Simulation summary

According to r2SCAN+rVV10//rev-vdW-DF2, WOF$_3$ (#19) (remark: not checked against measurements; open d shells are described poorly without a U) has a harmonic enthalpy of formation at 298 K from solid W, O$_2$ gas at 1 bar and F$_2$ gas at 1 bar of -2.645 eV per atom. According to rev-vdW-DF2, NiAl3 (Pnma) has a harmonic formation enthalpy at 298 K of -0.415 eV per atom. According to RPBE//rev-vdW-DF2, MoCl4 (P-31m) (remark: not checked against measurements; has imaginary modes; open d shells are described poorly without a U) has a Δ$_f$H at T = 298 K, harmonic, referenced to Mo(s) + Cl$_2$(g) at p(Cl$_2$) = 1 bar of -0.698 eV per atom. According to RPBE//rev-vdW-DF2, anti-NiAs-type rhodium monoboride (remark: not checked against measurements) has a harmonic formation enthalpy at 298 K of -0.412 eV per atom. According to RPBE//rev-vdW-DF2, ZrBr3 (P63/mcm) (remark: not checked against measurements; has imaginary modes; open d shells are described poorly without a U) has a Δ$_f$H at T = 298 K, harmonic, referenced to Zr(s) + Br$_2$(g) at p(Br$_2$) = 1 bar of -1.361 eV per atom. According to optB88-vdW//rev-vdW-DF2, Ru$_2$Al$_3$ (#139) has a harmonic formation enthalpy at 298 K of -0.685 eV per atom. At the rev-vdW-DF2 level, WOCl3 (P42/mnm) (remark: not checked against measurements; has imaginary modes) shows a harmonic enthalpy of formation at 298 K from solid W, O$_2$ gas at 1 bar and Cl$_2$ gas at 1 bar of -1.393 eV per atom. At the r2SCAN+rVV10//rev-vdW-DF2 level, Pd$_2$Zn (#62) (remark: not checked against measurements; counts from a falsely ferromagnetic state of an element) shows a harmonic formation enthalpy at 298 K of -0.478 eV per atom. At the optB88-vdW//rev-vdW-DF2 level, CoF2 (P42/mnm) (remark: not checked against measurements; open d shells are described poorly without a U) shows a Δ$_f$H at T = 298 K, harmonic, referenced to Co(s) + F$_2$(g) at p(F$_2$) = 1 bar of -1.904 eV per atom. At the r2SCAN+rVV10//rev-vdW-DF2 level, rock-salt titanium(IV) carbide (#225) (remark: not checked against measurements) shows a harmonic formation enthalpy at 298 K of -1.046 eV per atom. According to RPBE//rev-vdW-DF2, D023 hafnium trialuminide has a harmonic formation enthalpy at 298 K of -0.384 eV per atom. According to r2SCAN+rVV10//rev-vdW-DF2, Co$_5$B$_{16}$ (#51) (remark: not checked against measurements) has a harmonic formation enthalpy at 298 K of -0.128 eV per atom.